Computed values

niobium monoarsenide (NbAs) [I4₁md, No. 109], conduction electrons / HSE06 + spin-orbit coupling / highest power factor over relaxation time (with a coefficient of at least 100 microvolt per K, 600 K): 67 ×10¹⁰ W/(m K² s)
defect chalcopyrite zinc selenogallate [I4̄, No. 82], hole-type charge carriers / HSE06 + spin-orbit coupling / highest power factor over relaxation time (300 K): 8.4 ×10¹⁰ W/(m K² s) / highest power factor over relaxation time (600 K): 29 ×10¹⁰ W/(m K² s) / highest power factor over relaxation time (900 K): 52 ×10¹⁰ W/(m K² s)
BaSrAuN [Cmcm], holes / r2SCAN + spin-orbit coupling (remark: The undoped crystal's own electrons and holes change the coefficient by 10 μV/K or more up to 10¹⁹ per cm³ at 300 K, up to 10²⁰ at 600 K and up to 10²¹ at 900 K, and the second set's often at heavier doping and lower temperature too. Those values, of which some even have their sign reversed, hang on the gap, and on giving electrons and holes the same relaxation time. r2SCAN usually makes a gap too narrow. HSE06 gives these bands a gap of 0.13 eV) / highest power factor over relaxation time (300 K): 9.8 ×10¹⁰ W/(m K² s) / highest power factor over relaxation time (600 K): 16 ×10¹⁰ W/(m K² s) / highest power factor over relaxation time (900 K): 24 ×10¹⁰ W/(m K² s)
SiAsS₃ [C2/m, No. 12], conduction electrons / r2SCAN + spin-orbit coupling / highest power factor over relaxation time (300 K): 10 ×10¹⁰ W/(m K² s) / highest power factor over relaxation time (600 K): 24 ×10¹⁰ W/(m K² s) / highest power factor over relaxation time (900 K): 39 ×10¹⁰ W/(m K² s)
Ca₂Bi₂O₂Se₃ [C2/m, No. 12], hole-type charge carriers / r2SCAN + spin-orbit coupling (remark: The undoped crystal's own electrons and holes change the coefficient by 10 μV/K or more up to 10¹⁸ per cm³ at 900 K, and the second set's often at heavier doping and lower temperature too. Those values hang on the gap, and on giving electrons and holes the same relaxation time. r2SCAN usually makes a gap too narrow. HSE06 gives these bands a gap of 0.97 eV) / highest power factor over relaxation time (300 K): 6.8 ×10¹⁰ W/(m K² s) / highest power factor over relaxation time (600 K): 22 ×10¹⁰ W/(m K² s) / highest power factor over relaxation time (900 K): 40 ×10¹⁰ W/(m K² s)
Cs7Au5O2 [Immm], electrons / r2SCAN + spin-orbit coupling (remark: The undoped crystal's own electrons and holes change the coefficient by 10 μV/K or more up to 10¹⁸ per cm³ at 900 K, and the second set's often at heavier doping and lower temperature too. Those values hang on the gap, and on giving electrons and holes the same relaxation time. r2SCAN usually makes a gap too narrow. HSE06 gives these bands a gap of 1.71 eV) / highest power factor over relaxation time (300 K): 7.7 ×10¹⁰ W/(m K² s) / highest power factor over relaxation time (600 K): 18 ×10¹⁰ W/(m K² s) / highest power factor over relaxation time (900 K): 26 ×10¹⁰ W/(m K² s)
ZrPN₃ [C2/c, No. 15], hole-type charge carriers / HSE06 + spin-orbit coupling / highest power factor over relaxation time (300 K): 7.1 ×10¹⁰ W/(m K² s) / highest power factor over relaxation time (600 K): 17 ×10¹⁰ W/(m K² s) / highest power factor over relaxation time (900 K): 26 ×10¹⁰ W/(m K² s)
Cu2MgSnSe4 [I-4], holes / HSE06 + spin-orbit coupling / highest power factor over relaxation time (with a coefficient of at least 100 microvolt per K, 300 K): 9.3 ×10¹⁰ W/(m K² s)
InGaO₃ [R3̄, No. 148], hole-type charge carriers / r2SCAN + spin-orbit coupling / highest power factor over relaxation time (300 K): 31 ×10¹⁰ W/(m K² s) / highest power factor over relaxation time (600 K): 46 ×10¹⁰ W/(m K² s) / highest power factor over relaxation time (900 K): 50 ×10¹⁰ W/(m K² s)
Ca₅Ga₂Sb₆ [Pbam, No. 55], conduction electrons / HSE06 + spin-orbit coupling / highest power factor over relaxation time (300 K): 10 ×10¹⁰ W/(m K² s) / highest power factor over relaxation time (600 K): 18 ×10¹⁰ W/(m K² s) / highest power factor over relaxation time (900 K): 21 ×10¹⁰ W/(m K² s)
ErS₂ [P4/nmm, No. 129], hole-type charge carriers / r2SCAN + spin-orbit coupling (remark: The undoped crystal's own electrons and holes change the coefficient by 10 μV/K or more up to 10²⁰ per cm³ at 300 K, up to 10²¹ at 600 K and up to 10²¹ at 900 K, and the second set's often at heavier doping and lower temperature too. Those values hang on the overlap, and on giving electrons and holes the same relaxation time. r2SCAN can close a real gap) / highest power factor over relaxation time (300 K): 0.042 ×10¹⁰ W/(m K² s) / highest power factor over relaxation time (600 K): 0.060 ×10¹⁰ W/(m K² s) / highest power factor over relaxation time (900 K): 0.10 ×10¹⁰ W/(m K² s)
ScV₃O₉ [C2/c, No. 15], hole-type charge carriers / HSE06 + spin-orbit coupling (remark: The holes are so heavy that they may hop rather than move in bands, which the calculation assumes) / highest power factor over relaxation time (300 K): 8.5 ×10¹⁰ W/(m K² s) / highest power factor over relaxation time (600 K): 11 ×10¹⁰ W/(m K² s) / highest power factor over relaxation time (900 K): 11 ×10¹⁰ W/(m K² s)
In2Te2S [I41md], electrons / r2SCAN + spin-orbit coupling / highest power factor over relaxation time (300 K): 14 ×10¹⁰ W/(m K² s) / highest power factor over relaxation time (600 K): 30 ×10¹⁰ W/(m K² s) / highest power factor over relaxation time (900 K): 39 ×10¹⁰ W/(m K² s)
Ca₃TeSe₂ [P3̄m1, No. 164], conduction electrons / HSE06 + spin-orbit coupling / highest power factor over relaxation time (300 K): 10 ×10¹⁰ W/(m K² s) / highest power factor over relaxation time (600 K): 28 ×10¹⁰ W/(m K² s) / highest power factor over relaxation time (900 K): 52 ×10¹⁰ W/(m K² s)
InPS₄ [I4̄, No. 82], conduction electrons / HSE06 + spin-orbit coupling / highest power factor over relaxation time (with a coefficient of at least 100 microvolt per K, 300 K): 8.9 ×10¹⁰ W/(m K² s)
phosphorus dioxide fluoride (PO₂F) [P2₁2₁2₁, No. 19], conduction electrons / HSE06 + spin-orbit coupling / highest power factor over relaxation time (300 K): 3.2 ×10¹⁰ W/(m K² s) / highest power factor over relaxation time (600 K): 8.7 ×10¹⁰ W/(m K² s) / highest power factor over relaxation time (900 K): 16 ×10¹⁰ W/(m K² s)
CsCu2Sc3Te6 [C2/m], electrons / r2SCAN + spin-orbit coupling (remark: The undoped crystal's own electrons and holes change the coefficient by 10 μV/K or more up to 10¹⁹ per cm³ at 300 K, up to 10²⁰ at 600 K and up to 10²⁰ at 900 K, and the second set's often at heavier doping and lower temperature too. Those values, of which some even have their sign reversed, hang on the gap, and on giving electrons and holes the same relaxation time. r2SCAN usually makes a gap too narrow. HSE06 gives these bands a gap of 0.47 eV) / highest power factor over relaxation time (300 K): 13 ×10¹⁰ W/(m K² s) / highest power factor over relaxation time (600 K): 29 ×10¹⁰ W/(m K² s) / highest power factor over relaxation time (900 K): 39 ×10¹⁰ W/(m K² s)
TlPt₂S₃ [P3̄m1, No. 164], hole-type charge carriers / r2SCAN + spin-orbit coupling (remark: The undoped crystal's own electrons and holes change the coefficient by 10 μV/K or more up to 10¹⁹ per cm³ at 900 K, and the second set's often at heavier doping and lower temperature too. Those values hang on the gap, and on giving electrons and holes the same relaxation time. r2SCAN usually makes a gap too narrow. HSE06 gives these bands a gap of 1.51 eV) / highest power factor over relaxation time (300 K): 21 ×10¹⁰ W/(m K² s) / highest power factor over relaxation time (600 K): 36 ×10¹⁰ W/(m K² s) / highest power factor over relaxation time (900 K): 39 ×10¹⁰ W/(m K² s)
MgHg₂Te₃ [Cmc2₁, No. 36], conduction electrons / HSE06 + spin-orbit coupling / highest power factor over relaxation time (300 K): 1.1 ×10¹⁰ W/(m K² s) / highest power factor over relaxation time (600 K): 3.0 ×10¹⁰ W/(m K² s) / highest power factor over relaxation time (900 K): 5.4 ×10¹⁰ W/(m K² s)
Ba₃SrSi₂ [Pmc2₁, No. 26], conduction electrons / HSE06 + spin-orbit coupling / highest power factor over relaxation time (300 K): 3.9 ×10¹⁰ W/(m K² s) / highest power factor over relaxation time (600 K): 12 ×10¹⁰ W/(m K² s) / highest power factor over relaxation time (900 K): 22 ×10¹⁰ W/(m K² s)
MgMoO₄·H₂O [P1̄, No. 2], hole-type charge carriers / r2SCAN + spin-orbit coupling (remark: The holes are so heavy that they may hop rather than move in bands, which the calculation assumes) / highest power factor over relaxation time (300 K): 9.5 ×10¹⁰ W/(m K² s) / highest power factor over relaxation time (600 K): 11 ×10¹⁰ W/(m K² s) / highest power factor over relaxation time (900 K): 11 ×10¹⁰ W/(m K² s)
Cu2HgSiTe2Se2 [C2], electrons / r2SCAN + spin-orbit coupling (remark: The undoped crystal's own electrons and holes change the coefficient by 10 μV/K or more up to 10¹⁸ per cm³ at 600 K and up to 10¹⁹ at 900 K, and the second set's often at heavier doping and lower temperature too. Those values hang on the gap, and on giving electrons and holes the same relaxation time. r2SCAN usually makes a gap too narrow. HSE06 gives these bands a gap of 0.76 eV) / highest power factor over relaxation time (with a coefficient of at least 100 microvolt per K, 300 K): 3.9 ×10¹⁰ W/(m K² s)
C₄H₁₀CuIN₂ [C2/m, No. 12], hole-type charge carriers / r2SCAN + spin-orbit coupling / highest power factor over relaxation time (300 K): 9.0 ×10¹⁰ W/(m K² s) / highest power factor over relaxation time (600 K): 9.4 ×10¹⁰ W/(m K² s) / highest power factor over relaxation time (900 K): 7.9 ×10¹⁰ W/(m K² s)
BiRe₂O₆ [C2/c, No. 15], conduction electrons / r2SCAN + spin-orbit coupling (remark: The undoped crystal's own electrons and holes change the coefficient by 10 μV/K or more up to 10²¹ per cm³ at 300 K, up to 10²¹ at 600 K and up to 10²¹ at 900 K, and the second set's often at heavier doping and lower temperature too. Those values hang on the overlap, and on giving electrons and holes the same relaxation time. r2SCAN can close a real gap. HSE06 gives these bands no gap) / highest power factor over relaxation time (300 K): 1.1 ×10¹⁰ W/(m K² s) / highest power factor over relaxation time (600 K): 1.6 ×10¹⁰ W/(m K² s) / highest power factor over relaxation time (900 K): 0.95 ×10¹⁰ W/(m K² s)
Ba2Mg2As3 [C2/m], holes / HSE06 + spin-orbit coupling / highest power factor over relaxation time (300 K): 6.7 ×10¹⁰ W/(m K² s) / highest power factor over relaxation time (600 K): 12 ×10¹⁰ W/(m K² s) / highest power factor over relaxation time (900 K): 14 ×10¹⁰ W/(m K² s)
Sr(IO3)2·H2O [C2/c], holes / r2SCAN + spin-orbit coupling / highest power factor over relaxation time (300 K): 8.2 ×10¹⁰ W/(m K² s) / highest power factor over relaxation time (600 K): 13 ×10¹⁰ W/(m K² s) / highest power factor over relaxation time (900 K): 15 ×10¹⁰ W/(m K² s)
Cu₃AsSe₃S [Cm, No. 8], hole-type charge carriers / r2SCAN + spin-orbit coupling (remark: The undoped crystal's own electrons and holes change the coefficient by 10 μV/K or more up to 10²¹ per cm³ at 300 K, up to 10²¹ at 600 K and up to 10²¹ at 900 K, and the second set's often at heavier doping and lower temperature too. Those values hang on the overlap, and on giving electrons and holes the same relaxation time. r2SCAN can close a real gap. HSE06 gives these bands no gap) / highest power factor over relaxation time (300 K): 5.2 ×10¹⁰ W/(m K² s) / highest power factor over relaxation time (600 K): 19 ×10¹⁰ W/(m K² s) / highest power factor over relaxation time (900 K): 31 ×10¹⁰ W/(m K² s)
TiNbSbO₆ [P1̄, No. 2], conduction electrons / HSE06 + spin-orbit coupling / highest power factor over relaxation time (300 K): 27 ×10¹⁰ W/(m K² s) / highest power factor over relaxation time (600 K): 34 ×10¹⁰ W/(m K² s) / highest power factor over relaxation time (900 K): 34 ×10¹⁰ W/(m K² s)
actinium oxybromide (AcOBr) [P4/nmm, No. 129], conduction electrons / HSE06 + spin-orbit coupling / highest power factor over relaxation time (300 K): 3.1 ×10¹⁰ W/(m K² s) / highest power factor over relaxation time (600 K): 9.8 ×10¹⁰ W/(m K² s) / highest power factor over relaxation time (900 K): 21 ×10¹⁰ W/(m K² s)
Mg₆HfO₈ [Fm3̄m, No. 225], conduction electrons / HSE06 + spin-orbit coupling / highest power factor over relaxation time (with a coefficient of at least 100 microvolt per K, 900 K): 13 ×10¹⁰ W/(m K² s)
AgIn₂AsS₂ [I4̄m2, No. 119], conduction electrons / r2SCAN + spin-orbit coupling (remark: The undoped crystal's own electrons and holes change the coefficient by 10 μV/K or more up to 10¹⁸ per cm³ at 600 K and up to 10¹⁹ at 900 K, and the second set's often at heavier doping and lower temperature too. Those values hang on the gap, and on giving electrons and holes the same relaxation time. r2SCAN usually makes a gap too narrow. HSE06 gives these bands a gap of 0.77 eV) / highest power factor over relaxation time (with a coefficient of at least 100 microvolt per K, 900 K): 5.2 ×10¹⁰ W/(m K² s)
BaMg₂Si₂O₇ [C2/c, No. 15], conduction electrons / r2SCAN + spin-orbit coupling / highest power factor over relaxation time (300 K): 2.7 ×10¹⁰ W/(m K² s) / highest power factor over relaxation time (600 K): 7.7 ×10¹⁰ W/(m K² s) / highest power factor over relaxation time (900 K): 14 ×10¹⁰ W/(m K² s)